PBE0-D3(BJ)//ωB97X-D3(BJ) predicts that the gas-phase reaction HCl + SiH(NH2)3 → H2 + SiCl(NH2)3 (second reactant: a molecular model of a hydride on nitride; surface modeled: silicon nitride) (remark: not checked against measurements) has an enthalpy barrier at 298 K with respect to the free reactants on the singlet potential energy surface of 73.5 kJ/mol. ωB97M-V//ωB97X-D3(BJ) predicts that the gas-phase abstraction SiHCl3 + Cl → SiCl3 + HCl (remark: this method missed its lab check on activation energies) has an enthalpy of the doublet transition state relative to the separated reactants at 298 K of -3.5 kJ/mol. PBE0-D3(BJ)//ωB97X-D3(BJ) gives the gas-phase reaction MoO2Br2 + Si(OH)(OSiH3)3 → MoO(OSi(OSiH3)3)(OH)Br2 (second reactant: a molecular model of a lone silanol; surface modeled: silica) (remark: not checked against measurements) an enthalpy barrier at 298 K with respect to the free reactants on the singlet potential energy surface of 49.1 kJ/mol. ωB97M(2)//PBE0-D3(BJ) predicts that the gas-phase reaction GaMe2(OiPr) → GaHMe2 + Me2CO (remark: not checked against measurements; the saddle lies below the separated products) has a ΔH‡_298K for a single step of 120.1 kJ/mol. CCSD(T)//PBE0-D3(BJ) predicts that the gas-phase reaction GeMe4 + NH3 → GeMe3(NH2) + CH4 (remark: not checked against measurements; the barrier from the reactants' complex may be much higher) has an enthalpy of activation, ΔH‡, at T = 298 K for a single step, with separated reactants as the zero of enthalpy of 236.1 kJ/mol. PBE0-D3(BJ)//ωB97X-D3(BJ) gives the gas-phase reaction Si(CH3)3(NHSi(CH3)3) + cyclo[CH2SiH2CH2SiH2] → Si(CH3)3(CH2SiH2CH2SiH2NHSi(CH3)3) (second reactant: a molecular model of a carbosilane ring of two Si; surface modeled: a low-k organosilicate) (remark: not checked against measurements) an enthalpy barrier at 298 K with respect to the free reactants on the singlet potential energy surface of 151.6 kJ/mol. ωB97M-V gives the gas-phase reaction Se(NEt2)2 + NH3 → Se(NH2)(NEt2) + HNEt2 (remark: not checked against measurements; the barrier from the reactants' complex may be much higher) an enthalpy of activation, ΔH‡, at T = 298 K for a single step, with separated reactants as the zero of enthalpy of 138.0 kJ/mol, an apparent Gibbs free energy barrier of the single step at 298 K and 1 bar, relative to infinitely separated reactants of 186 kJ/mol, an apparent Gibbs free energy barrier of the single step at 500 K and 1 bar, relative to infinitely separated reactants of 219 kJ/mol, an apparent Gibbs free energy barrier of the single step at 700 K and 1 bar, relative to infinitely separated reactants of 252 kJ/mol and a ΔS^‡ of the elementary step at 298 K and 1 bar, vs. separated reactants of -160 J/(mol K). CCSD(T)//ωB97X-D3(BJ) predicts that the protonolysis reaction SiCl(CH3)3(g) + N2H4(g) → SiCl(CH3)2(NHNH2)(g) + CH4(g) (remark: the same calculation in ωB97M-V missed its lab check on activation energies) has an enthalpy barrier at 298 K with respect to the free reactants on the singlet potential energy surface of 220.1 kJ/mol. r2SCAN-D4//PBE0-D3(BJ) predicts that the gas-phase reaction Ge(iPr-amd)2 + H2O → Ge(OH)(iPr-amd) + HiPr-amd (iPr-amd: N,N'-diisopropylacetamidinato) (remark: not checked against measurements; the reactants first form a complex; the barrier from the reactants' complex may be much higher) has an enthalpy of activation, ΔH‡, at T = 298 K for a single step, with separated reactants as the zero of enthalpy of -14.7 kJ/mol. ωB97M-V//ωB97X-D3(BJ) gives the gas-phase reaction RuCp2 + SiCl(OSiH3)3 → RuCpCl + Si(OSiH3)3(cyclo[CHCHCHCHCH]) (second reactant: a molecular model of a chloride; surface modeled: silica) (remark: not checked against measurements; the saddle lies below the separated products) an enthalpy barrier at 298 K with respect to the free reactants on the singlet potential energy surface of 215.9 kJ/mol. PBE0-D3(BJ)//ωB97X-D3(BJ) gives gas-phase silyl group transfer between ZnCl2 and SiH2Cl2 producing Zn(SiHCl2)Cl and HCl (remark: not checked against measurements) an enthalpy barrier at 298 K with respect to the free reactants on the singlet potential energy surface of 146.9 kJ/mol. PBE0-D3(BJ) predicts that the gas-phase reaction Sn(NEtMe)4 + NH3 → Sn(NH2)(NEtMe)3 + HNEtMe (remark: not checked against measurements; the barrier from the reactants' complex may be much higher) has an enthalpy of activation, ΔH‡, at T = 298 K for a single step, with separated reactants as the zero of enthalpy of 26.5 kJ/mol and a ΔS^‡ of the elementary step at 298 K and 1 bar, vs. separated reactants of -172 J/(mol K). PBE0-D3(BJ)//ωB97X-D3(BJ) gives the gas-phase abstraction Ru(PhEt)(chd) + OH → Ru(cyclo[C(CH2CH2)CHCHCHCHCH])(chd) + H2O (PhEt: ethylbenzene, chd: 1,3-cyclohexadiene) (remark: the same calculation in ωB97M-V missed its lab check on activation energies) an enthalpy of the doublet transition state relative to the separated reactants at 298 K of -20.9 kJ/mol. PW6B95-D3(BJ)//ωB97X-D3(BJ) gives the gas-phase reaction MoCp2 + SiH3OH → MoH(OSiH3)Cp2 (second reactant: a molecular model of a lone silanol, in its smallest model; surface modeled: silica) (remark: not checked against measurements) a Δ‡H at 298 K (triplet PES, referenced to separated reactants) of 96.2 kJ/mol. ωB97M-V//ωB97X-D3(BJ) gives the gas-phase abstraction Ru(EtCp)2 + OH → Ru(cyclo[C(CH2CH2)CHCHCHCH])(EtCp) + H2O (remark: this method missed its lab check on activation energies) an enthalpy of the doublet transition state relative to the separated reactants at 298 K of -8.2 kJ/mol. CCSD(T)//ωB97X-D3(BJ) predicts that the gas-phase protolysis HfI4 + N2H4 → Hf(NH2NH)I3 + HI (remark: the same calculation in ωB97M-V missed its lab check on activation energies; the saddle lies below the separated products; its basis overbinds saddles with such heavy atoms, so the barrier is probably too low) has an enthalpy barrier at 298 K with respect to the free reactants on the singlet potential energy surface of -10.1 kJ/mol.